First-principles data

- Zn₃CoTi₈ (space group P4/mmm, no. 123): AM05 density of states within about 0.4 eV of the Fermi level 0.886 states/eV per atom, largest spin moment on one atom 0.010 μB
- Al₂Cu₃CoHf₂ (space group P3m1, no. 156), [11-20] axis strained uniaxially by -0.8%: PBEsol density of states within about 0.2 eV of the Fermi level 0.527 states/eV per atom, energy relative to the unstrained cell 0.604 meV/atom, uniaxial stress, positive in tension -1.653 GPa
- Ni₈Pd₄Co (space group C2/m, no. 12): PBEsol net magnetic moment 0.65 μB/atom
- AuMo₃ (space group Pm-3n, no. 223): HSE06 density of states within about 0.2 eV of the Fermi level 0.533 states/eV per atom, shear modulus (Hill average) 54.31 GPa, Young's modulus (Hill average) 152.7 GPa, elastic constant C11 489.6 GPa, elastic constant C12 162.0 GPa, elastic constant C44 20.14 GPa
- AlNi₆Te₂ (space group I4mm, no. 107): PET-OMat-S (machine-learned potential) formation energy -0.29 eV/atom
- SnClI (space group Pnma, no. 62): r²SCAN+rVV10 longest distance from Sn to its first shell of neighbours 3.077 Å
- ZnTiF₆ (zinc fluorotitanate) (space group Fm-3m, no. 225): vdW-DF2 bulk modulus 82 GPa
- MnHgNa₂Cl₆ (space group R3, no. 146), magnetic moments reversed on every other (10-10) plane: PBEsol net magnetic moment 0.00 μB/atom
- MnZr₂S₄ (space group Fd-3m, no. 227), spin polarization neglected: LDA density of states within about 0.4 eV of the Fermi level 1.162 states/eV per atom
- Bi₂Sr₅OSe (space group P4/mmm, no. 123): SG4 bulk modulus 41 GPa
- MgTl₂Br₂Cl₂ (space group I4/mmm, no. 139): r2SCAN mean electron effective mass 0.47 m_e
- Ni₃Rh (space group Pmmn, no. 59): HSEsol (remark: doubtful: the cell isn't fully relaxed) density of states within about 0.2 eV of the Fermi level 0.417 states/eV per atom, spin polarisation near the Fermi level -45.34 %, largest spin moment on one atom 1.132 μB